Calculated properties

Compound & Space group & System & Method & Computed band gap Eg [eV] \\
\hline
Sr2CoSbO6 & R-3 & non-spin-polarized & PBE & 0.2 \\